1. GaGeSiP in R3m: HSE net spin moment 0.00 μB per atom